Computed values

Q: What does PBEsol on HSE06 bands+SOC give for tetragonal Al$_2$AsSb (P$\bar{4}$m2) ((001) in-plane biaxial strain of +2%) (remark: doubtful)?
A: The directionally averaged hole mobility at 300 K is 308.2 cm²/(V s) and the hole mobility at 300 K averaged over directions in the strained plane is 281.4 cm²/(V s).

Q: What does PBEsol on HSE06 bands+SOC give for rhombohedral B$_2$PSb (R3m) ((0001) in-plane biaxial strain of +2%) (remark: doubtful)?
A: The directionally averaged hole mobility at 300 K is 2444 cm²/(V s), the hole mobility at 300 K averaged over directions in the strained plane is 3135 cm²/(V s) and the hole mobility μ$_h$ normal to the plane of strain at 300 K is 1061 cm²/(V s).

Task: estimate the PBEsol on HSE06 bands+SOC result for tetragonal AlGaP$_2$ (P$\bar{4}$m2) ((001) in-plane biaxial strain of +2%).
Answer: directionally averaged hole mobility at 300 K 239.4 cm²/(V s), hole mobility at 300 K averaged over directions in the strained plane 204.8 cm²/(V s) and hole mobility μ$_h$ normal to the plane of strain at 300 K 308.7 cm²/(V s)

Task: estimate the PBEsol on HSE06 bands+SOC result for ScAlN2 (P4/mmm).
Answer: directionally averaged hole mobility at 300 K 295.4 cm²/(V s), hole drift mobility μ$_p$ (⊥ c, T = 300 K) 387.0 cm²/(V s), hole mobility along the stress direction at 300 K 387.0 cm²/(V s) and average μ$_h$ normal to the stress axis at 300 K 249.6 cm²/(V s)